DFT results

- MoTc2Ga (Fm-3m): PBEsol bulk modulus 267 GPa
- monoclinic Cd₂P₃SbSn₂(001) surface (No. 5): r²SCAN+rVV10 ionization energy 4.75 eV
- rhombohedral N₃Ta₂Zn₃ (No. 166): r2SCAN volume 12.6 Å³/atom
- TaW2 (P42/mmc): r2SCAN net moment 0.00 μB/atom
- triclinic C₁₂H₁₁BNF₃ (No. 1): r²SCAN+D4 shear modulus 3 GPa, Young's modulus 8 GPa
- MgTe2 (Pnnm): r²SCAN+rVV10 shear modulus 20 GPa, Young's modulus 52 GPa
- rhombohedral B₂BeO₆Sn (No. 148): HSE06 calculated least direct gap 5.90 eV, density 4.83 g/cm³, energy above competing phases 184 meV/atom
- orthorhombic AlCsGeSn₄(011) surface (No. 43): r2SCAN surface energy 0.41 J/m2
- monoclinic Hf₃K₂O₈(100) surface (No. 11): r2SCAN ionization energy 3.20 eV
- orthorhombic GaSr₂ (No. 62): r2SCAN net moment 0.00 μB/atom
- rhombohedral NdO₃Tl(10-17) surface (No. 148): r²SCAN+rVV10 (remark: perhaps lowered by a distortion) surface energy 1.00 J/m2
- rhombohedral As₃Cd₃Hg₃Se₁₂SnTl (No. 146): r²SCAN+rVV10 volume 29.0 Å³/atom
- Mg2InSbTe2 (R3m): r²SCAN+rVV10 net moment 0.00 μB/atom
- triclinic K₂PrS₄Sb(10-1) surface (No. 2): r²SCAN+rVV10 (remark: 4f levels left out) ionization energy 4.44 eV
- monoclinic NbNiO₆V (No. 12): r2SCAN largest atomic moment 1.61 μB, magnetisation 0.00 T, lead of parallel spins over the best other order -9 meV per magnetic atom
- monoclinic hafnium carbodiimide (Hf(CN₂)₂) (No. 15): r²SCAN+rVV10 strength per volume of all the infrared lines between 1800 and 2500 cm⁻¹ 122.77 km/mol per Å³
- rhombohedral CCuTa₂(10-14) surface (No. 166): r2SCAN (remark: perhaps lowered by a distortion) surface energy 1.93 J/m2
- eta-N₃Ta₂: r2SCAN spin polarisation of the current, negative for the minority spin 0.00 %, lowest plasma frequency of any direction 1.78 eV, highest plasma frequency of any direction 3.37 eV, resistivity times mean free path 24.0 10⁻¹⁶ Ω m², resistivity times mean free path, along the best axis 14.2 10⁻¹⁶ Ω m², resistivity times mean free path, along the worst axis 52.3 10⁻¹⁶ Ω m²
- rhombohedral Ca₃O₄Y (No. 166): r2SCAN shear modulus 87 GPa, Young's modulus 212 GPa
- Pt2VO6 (C2/m), temperature: 300, grain: 50: Boltzmann equation in PET-OMat, on a structure that the potential relaxed and DFT didn't share of the heat-carrying phonons' scattering that is by four-phonon collisions at 300 K by the Boltzmann equation in a learned potential 2.7 %, free path beyond which half of the heat is carried at 300 K by the Boltzmann equation in a learned potential 144.7 nm, lattice thermal conductivity along a at 300 K by the Boltzmann equation in a learned potential 15.93 W/(m K), lattice thermal conductivity along b at 300 K by the Boltzmann equation in a learned potential 21.80 W/(m K), lattice thermal conductivity along c at 300 K by the Boltzmann equation in a learned potential 11.78 W/(m K), mean lattice thermal conductivity in grains of 50 nm at 300 K by the Boltzmann equation in a learned potential 5.13 W/(m K)
- hexagonal CCa₂Mg₂N₄ (No. 194): GW (G0W0@r²SCAN) calculated band gap 4.67 eV
- monoclinic Ba₂O₈Ti₃ (No. 12): HSE06 calculated least direct gap 4.36 eV
- LuZrCo4 (F-43m), (100) surface, no spin: PBEsol work function 3.92 eV
- calcite-type gallium orthoborate, temperature: 300, mass of: Ga, mass: 27.0: Boltzmann equation in r²SCAN, with Ga's mass set to 27 share of the lattice thermal conductivity that is tunnelling between modes at 300 K by the Boltzmann equation in r2SCAN, with one element's mass changed 1.98 %, share of the heat-carrying phonons' scattering that is by four-phonon collisions at 300 K by the Boltzmann equation in r2SCAN, with one element's mass changed 4.0 %, free path beyond which half of the heat is carried at 300 K by the Boltzmann equation in r2SCAN, with one element's mass changed 27.8 nm, lattice thermal conductivity along a at 300 K by the Boltzmann equation in r2SCAN, with one element's mass changed 27.84 W/(m K), lattice thermal conductivity along b at 300 K by the Boltzmann equation in r2SCAN, with one element's mass changed 27.84 W/(m K), lattice thermal conductivity along c at 300 K by the Boltzmann equation in r2SCAN, with one element's mass changed 28.47 W/(m K)